Simulation summary

The (110) surface of tetragonal Ni2PtCoFe2 (P4mm) (thickness t = 3.6 Å) was studied in HSE06 (remark: doubtful: it includes the strain energy of another functional's geometry), where its E_surf equals 1.81 J m-2.
The (110) surface of cubic MnWTa2 (Fm-3m) (thickness t = 8.8 Å) was studied in HSE06 (remark: doubtful: it includes the strain energy of another functional's geometry), where its E_surf equals 2.26 J m-2.
Within PET-OMAD-S (machine-learned potential), the (100) surface of tetragonal PbTe3 (P4/nmm) (thickness t = 8.9 Å) is found to have an E_surf of 0.29 J m-2.
Within r²SCAN, the (111) surface of cubic Co8N (Fm-3m) (thickness t = 12.3 Å) (remark: doubtful: it includes the strain energy of another functional's geometry) is found to have an E_surf of 2.34 J m-2.
The (110) surface of tetragonal Ni2PdCo3 (P4/mmm) (thickness t = 5.3 Å) was studied in r²SCAN, where its E_surf equals 2.12 J m-2.
Within r²SCAN+SOC, the (010) surface of orthorhombic Nb2HfP (Cmcm) (thickness t = 9.8 Å) (remark: doubtful: it includes the strain energy of another functional's geometry) is found to have an E_surf of 2.42 J m-2.
Within r²SCAN+SOC, the (11-20) surface of hexagonal GaAuZr (P-6m2) (thickness t = 8.7 Å) is found to have an E_surf of 1.84 J m-2.
The (110) surface of tetragonal BiCa (P4/mmm) (thickness t = 5.2 Å) was studied in r²SCAN+D3(BJ), where its E_surf equals 0.69 J m-2.
Within r²SCAN, the (11-20) surface of rhombohedral GaHf2N (R-3m) (thickness t = 4.8 Å) is found to have an E_surf of 1.99 J m-2.
Within r²SCAN+rVV10, the (10-10) surface of hexagonal NiRhP (P-62m) (thickness t = 10.2 Å) is found to have an E_surf of 2.00 J m-2.
The (11-20) surface of InAlNSb (P3m1) (5.8 Å film) was studied in r²SCAN, where its E_surf equals 0.40 J m-2.
The (010) surface of orthorhombic In2ScN3 (Immm) (thickness t = 4.6 Å) was studied in LDA (remark: doubtful: it includes the strain energy of another functional's geometry), where its E_surf equals 1.09 J m-2.
Within HISS, the (11-20) surface of trigonal Sr3SSe2 (P-3m1) (thickness t = 6.5 Å) (remark: doubtful: it includes the strain energy of another functional's geometry) is found to have an E_surf of 0.89 J m-2.
Within HSE06, the (111) surface of cubic NiCo3 (Pm-3m) (thickness t = 10.0 Å) (remark: doubtful: it includes the strain energy of another functional's geometry) is found to have an E_surf of 1.51 J m-2.
Within SG4, the (010) surface of orthorhombic RuMo2V3 (Cmmm) (thickness t = 6.4 Å) (remark: doubtful: it includes the strain energy of another functional's geometry) is found to have an E_surf of 3.15 J m-2.
The (110) surface of MgAu2Bi (P4/mmm) (12.1 Å film) was studied in LDA (remark: doubtful: it includes the strain energy of another functional's geometry), where its E_surf equals 0.76 J m-2.